crystal & space group & case & method & remark & result & experiment \\
\hline
Y$_{2}$AsTe$_{2}$S & P-3m1 & - & SevenNet-0 (machine-learned potential) & doubtful: it relaxed to a cell whose proportions differ from the given one's by over 8%; without LO-TO splitting & ω$_{max}$(Γ) 230 cm^-1 & - \\
ordered Ta$_{0.5}$Nb$_{0.5}$P & Imm2 & biaxial ε$_{∥}$ = -0.8%, (001) plane & PBE & - & energy difference ΔE with respect to the unstrained lattice 2.563 meV/atom; average in-plane normal stress (+ tensile, − compressive) -3.045 GPa & - \\
ordered Zr$_{0.5}$Ti$_{0.5}$Cl$_{4}$ & P2 & biaxial ε$_{∥}$ = +1%, (001) plane & LDA & doubtful & m$_{h}$* (harmonic average over directions) 1.817 mₑ & - \\
Mn$_{2}$PdZn & P4/mmm & fixed Mn$_{2}$AuZn cell & RPBE & - & net magnetization 2.01 Bohr magnetons per atom & - \\
ZrTaWN$_{3}$ & P3m1 & under an applied pressure of 10 GPa & r2SCAN & - & mean atomic volume 10.6 A^3/atom & - \\
Ir$_{2}$Pd & I4/mmm & -4.5% axial strain in the [001] direction & SCAN & - & mean atomic volume 13.8 A^3/atom & - \\
CdHg$_{3}$Se$_{2}$Te$_{2}$ & Pm & biaxial ε$_{∥}$ = -2.4%, (001) plane & Stillinger-Weber (force field) & - & mean atomic volume 29.9 A^3/atom & - \\
Cd$_{4}$SSe$_{2}$Te & Pmm2 & +2% uniaxial deformation along [010], cell otherwise fixed & HSE06 & - & calculated lowest direct band-gap energy E$_{dir}$ 1.072 eV & - \\
LaAgOTe & P3m1 & - & PBEsol & - & mean atomic volume 25.1 A^3/atom & - \\
C & Fd-3m & -3% biaxial strain in the (001) plane, other dimensions held & GW (G0W0@PBE) & - & calculated lowest direct band-gap energy E$_{dir}$ 7.369 eV & unstrained C (diamond, Fd-3m): smallest direct gap 7.3 eV \\
InGaAlP$_{3}$ & Imm2 & biaxial ε$_{∥}$ = -1%, (001) plane & PBE & - & mean atomic volume 22.3 A^3/atom & - \\
NbTi$_{3}$Si$_{2}$Ge$_{2}$ & Pmmm & +1% axial strain in the [001] direction & LDA & - & mean atomic volume 15.0 A^3/atom & - \\
Ge$_{2}$ZrTiO$_{6}$ & Fm-3m & - & PBEsol & without LO-TO splitting & ω$_{max}$(Γ) 888 cm^-1 & - \\
AlCo & Pm-3m & fixed TiCo cell & PBE & - & net magnetization 0.00 Bohr magnetons per atom & - \\
CsRbGe$_{2}$Br$_{6}$ & Pm & - & PET-OMAD-S (machine-learned potential) & - & formation energy -1.19 eV atom⁻¹ & - \\
VO2 & I4/mmm & - & PBE & - & net magnetization 0.33 Bohr magnetons per atom & - \\
rhombohedral ordered Al$_{0.5}$In$_{0.5}$GaO$_{3}$ & R3, rhombohedral & - & PBE0 & - & calculated band gap E$_{g}$ 5.17 eV & - \\
SnSi$_{5}$C$_{3}$Ge$_{3}$ & Pm & - & PET-OMat-S (machine-learned potential) & without LO-TO splitting & ω$_{max}$(Γ) 761 cm^-1 & - \\
Co$_{5}$Ag$_{6}$Cu & P3m1 & - & MACE-MPA-0 (machine-learned potential) & without LO-TO splitting & ω$_{max}$(Γ) 224 cm^-1 & - \\
FeCoNi$_{2}$ & Cmmm & fixed FeCoPt$_{2}$ cell & PBE & - & mean NN distance 2.681 Å; mean bond length between the Ni site and its 12 nearest neighbours 2.691 Å & - \\
K$_{2}$NaGaAs$_{2}$ & Ibam & biaxial ε$_{∥}$ = -3%, (001) plane & WC & doubtful & m$_{h}$* (harmonic average over directions) 0.384 mₑ & - \\
ScGe2SbS5 & P3m1 & - & PBE0 & - & calculated lowest direct band-gap energy E$_{dir}$ 1.758 eV & - \\
cesium lead iodide & Amm2 & - & PBE+D3(BJ) & doubtful: it includes the strain energy of another functional's geometry & ΔE (vs. Pm-3m phase) -27.85 meV/atom & - \\
Al$_{5}$Co$_{2}$MnNi$_{2}$ & P4/mmm & - & PBEsol & - & D$_{calc}$ 6.033 g/cm^3; mean NN distance 2.465 Å; lattice parameter along the a axis 2.818 Å; c 14.73 Å; mean bond length between the Al site and its 14 nearest neighbours 2.643 Å & - \\
HfSnGe2O8 & Cmm2 & +1.5% biaxial strain in the (001) plane & PBEsol & without LO-TO splitting & ω$_{max}$(Γ) 775 cm^-1 & - \\
AlB$_{4}$N$_{5}$ & R3m & biaxial ε$_{∥}$ = +2%, (10-10) plane & PBE & - & conduction-band effective mass 0.53 mₑ & - \\
RbV$_{2}$O$_{5}$ & Pmmn & - & HSE06 & - & net magnetization 0.12 Bohr magnetons per atom & - \\
ordered Ge$_{0.25}$Si$_{0.75}$C & P3m1 & - & PBEsol & - & calculated band gap E$_{g}$ 1.87 eV & - \\
SnSiO4 & Cmmm & +1.5% biaxial strain in the (001) plane & PBE & - & static dielectric constant 14.4 & - \\
InGa$_{3}$Al$_{2}$N$_{6}$ & Cm & (001) in-plane biaxial strain of +2%, no out-of-plane cell relaxation & PBE & - & mean NN distance 1.964 Å; shortest Ga nearest-neighbour distance 1.955 Å; longest Ga–X distance (X = first-shell neighbor) 2.055 Å & - \\
ordered Si$_{0.5}$Ge$_{0.5}$O$_{2}$ & P2$_{1}$/c & biaxial ε$_{∥}$ = +0.75%, (001) plane & rigid-ion Morse (force field) & - & energy difference ΔE with respect to the unstrained lattice 1.413 meV/atom; average in-plane normal stress (+ tensile, − compressive) 3.216 GPa & - \\
HgCuAs & P4/nmm & - & r2SCAN & - & mean atomic volume 18.5 A^3/atom & - \\